First-principles data

| crystal | system | functional | remark | result |
|---|---|---|---|---|
| bare TiN(100) | MoCl5 adsorbed on a full inhibitor layer of hexanethiol (bound by HexSH → C6H13S* + ½ H2; 5.6 per nm²), less one molecule per cell,, 1.78 nm² cell, gas at 10 Pa | transition-state theory on rev-vdW-DF2//r2SCAN+rVV10 | not checked against measurements; the adsorbed precursor is ionized, so this holds only at about one per cell; with estimated vibrations | log10 of the equilibrium fractional coverage by the intact molecule, ignoring reactions (400 °C) -6.8 |
| amorphous SiO2 with 4.1 OH/nm² | MoF6 adsorbed on a full inhibitor layer of butylphosphonic acid (bound by BuPO3H2 + OH* → PC4H10O3* + H2O; 3.4 per nm²), A = 1.45 nm², P = 10 Pa | transition-state theory on HSE06-D3(BJ)//r2SCAN+rVV10 | not checked against measurements; one patch of a glass that a learned potential made; the slab has a lower form; with estimated vibrations | log10 of the equilibrium fractional coverage by the intact molecule, ignoring reactions (400 °C) -8.7 |
| bare Mo(110) | Mo(CO)6 adsorbed on a full inhibitor layer of pyrrole (bound by pyrrole → C4H4N* + ½ H2; 4.6 per nm²), less one molecule per cell,, 1.54 nm² cell, gas at 10 Pa | transition-state theory on r2SCAN+rVV10 | not checked against measurements; with estimated vibrations | log10 of the equilibrium fractional coverage by the intact molecule, ignoring reactions (250 °C) -9.9 |
| clean copper (111) surface | RuO4 adsorbed on a full inhibitor layer of acetylacetone (enol) (bound by Hacac → C5H7O2* + ½ H2; 2.7 per nm²), A = 1.48 nm², P = 10 Pa | transition-state theory on rev-vdW-DF2//r2SCAN+rVV10 | not checked against measurements; the inhibitors move aside, over an unknown barrier; with estimated vibrations | log10 of the equilibrium fractional coverage by the intact molecule, ignoring reactions (250 °C) 0.0 |
| a-Si3N4 with 4.3 F/nm² and 4.3 NH/nm² | butanethiol adsorbed, A = 1.16 nm², P = 10 Pa | transition-state theory on rev-vdW-DF2//r2SCAN+rVV10 | not checked against measurements; one patch of a glass that a learned potential made; the slab has a lower form | log10 of the equilibrium fractional coverage by the intact molecule, ignoring reactions (250 °C) -7.2 |
| clean ruthenium (0001) surface | tetrakis(dimethylamido)hafnium adsorbed on a full inhibitor layer of benzaldehyde (bound by benzaldehyde → C7H5O* + ½ H2; 2.5 per nm²), less one molecule per cell,, A = 1.57 nm², P = 10 Pa | transition-state theory on r2SCAN+rVV10 | not checked against measurements; the inhibitors move aside, over an unknown barrier; with estimated vibrations | log10 of the equilibrium fractional coverage by the intact molecule, ignoring reactions (250 °C) -9.7 |
| clean tungsten (110) surface | dicarbonyl(methylcyclopentadienyl)(nitrosyl)molybdenum adsorbed on a full inhibitor layer of butanethiol (bound by BuSH → C4H9* + S* + ½ H2; 2.7 per nm²), A = 1.48 nm², P = 10 Pa | transition-state theory on optB88-vdW//r2SCAN+rVV10 | not checked against measurements; with estimated vibrations | log10 of the equilibrium fractional coverage by the intact molecule, ignoring reactions (250 °C) -5.8 |
| amorphous Al2O3 with 7.2 OH/nm² | RuO4 adsorbed, A = 1.11 nm², P = 10 Pa | transition-state theory on HSE06-D3(BJ)//r2SCAN+rVV10 | not checked against measurements; includes a surface proton's move; one patch of a glass that a learned potential made; the slab has a lower form | log10 of the equilibrium fractional coverage by the intact molecule, ignoring reactions (250 °C) -4.1 |
| amorphous HfO2 with 6.7 OH/nm² | hexanethiol adsorbed, A = 1.19 nm², P = 10 Pa | transition-state theory on ωB97M-V//r2SCAN+rVV10 | not checked against measurements; one patch of a glass that a learned potential made | log10 of the equilibrium fractional coverage by the intact molecule, ignoring reactions (250 °C) -2.0 |
| Cu2O(100) with bridging OH at an areal density of 5.6/nm², standing in for copper's native oxide | bis(ethylcyclopentadienyl)ruthenium adsorbed on a full inhibitor layer of butanethiol (bound by BuSH + OH* → C4H9S* + H2O; 5.6 per nm²), A = 1.43 nm², P = 10 Pa | transition-state theory on r2SCAN+rVV10 | not checked against measurements; crowded by its periodic images; with estimated vibrations | log10 of the equilibrium fractional coverage by the intact molecule, ignoring reactions (250 °C) -10.1 |
| hydroxylated monoclinic ZrO2(-111), with 4.5 bridging OH per nm² | HfCl4 adsorbed on a full inhibitor layer of trimethoxy(propyl)silane (bound by Si(nPr)(OMe)3 + H* → SiC5H13O2* + CH4O; 2.3 per nm²), less one molecule per cell,, 1.33 nm² cell, gas at 10 Pa | transition-state theory on HSE06-D3(BJ)//r2SCAN+rVV10 | not checked against measurements; with estimated vibrations | log10 of the equilibrium fractional coverage by the intact molecule, ignoring reactions (250 °C) 0.0 |
| amorphous Si2N2O (1.7 NH2/nm², 3.4 OH/nm², 3.4 NH/nm²) | HfCl4 adsorbed, A = 1.18 nm², P = 10 Pa | transition-state theory on optB88-vdW//r2SCAN+rVV10 | not checked against measurements; includes a surface proton's move; one patch of a glass that a learned potential made; the slab has a lower form | log10 of the equilibrium fractional coverage by the intact molecule, ignoring reactions (250 °C) 0.0 |